Simulation summary

formula; case; method; remark; BDE(0 K) [eV]
the gas-phase dissociation AlH2Me → AlHMe + H; -; PBE0-D3(BJ)//ωB97X-D3(BJ); not checked against measurements; 3.39
the gas-phase dissociation ZrCl3I → ZrCl3 + I; -; PBE0-D3(BJ)//ωB97X-D3(BJ); not checked against measurements; 3.41
gas-phase dissociation styrene → Ph + C2H3; -; B2GP-PLYP-D3(BJ)//ωB97X-D3(BJ); not checked against measurements; 4.96
the gas-phase dissociation LiH → Li + H; -; PBE0-D3(BJ)//ωB97X-D3(BJ); not checked against measurements; 2.17
dissociation of gaseous TiS into Ti and S atoms; -; PBE0-D3(BJ)//ωB97X-D3(BJ); "not checked against measurements; a ground state's spin is unsure"; 4.91
gas-phase dissociation SiF4(py) → SiF4 + pyridine; py: pyridine; ωB97M-V//ωB97X-D3(BJ); not checked against measurements; 0.40
the gas-phase dissociation GeMe2(tBu) → GeMe2 + tBu; -; B2GP-PLYP-D3(BJ)//ωB97X-D3(BJ); "not checked against measurements; a structure keeps a stray imaginary mode"; 1.77
gas-phase dissociation InMeF(dmp) → InF(dmp) + CH3; dmp: 3-dimethylaminopropyl; B2GP-PLYP-D3(BJ)//ωB97X-D3(BJ); not checked against measurements; 2.71